Simulation summary

[r2SCAN meta-GGA] Li₂La₂PdPt₃O₈ (Pmm2): bulk modulus B0 = 149 GPa
[r2SCAN+rVV10] MgIn6As4Se4 (F-43m): computed min. direct gap = 0.76 eV
[HSE06, with r2SCAN's spin-orbit correction] ordered CdSn₀.₂₅Ge₀.₅Si₀.₂₅As₂ (P1): computed bandgap of the photodiode absorber = 0.63 eV
[r2SCAN meta-GGA] Y2S3 (P-4m2): heat of formation = -2.36 eV atom⁻¹; vs experiment: Y2S3 (P21/m): formation enthalpy = -1180 kJ/mol, or -2.446 eV/atom (298 K)
[Eliashberg theory (on r2SCAN's linear response, with PBEsol's spin-orbit correction)] Ti₃Ru₂OsP₃ (Amm2), spin-orbit: if heavy: clean-limit coherence length (r2SCAN, with any SOC correction) = 5 nm, r2SCAN Fermi-surface spread of the superconducting gap Δk, including any spin-orbit correction = 25 %, λ × mean-squared phonon energy from r2SCAN (SOC correction included, if any) = 569 meV²
[r2SCAN+U] Cu₆AlTa₇O₂₂ (R3̄): computed energy gap = 2.18 eV
[HSE06 hybrid DFT] ordered Hg₀.₅Cd₀.₂₅Zn₀.₂₅Te (I4̄2m): computed min. direct gap = 0.84 eV
[r2SCAN meta-GGA] Cd₂OSe (110) surface (I4̄2d): E_surf = 0.54 J m⁻²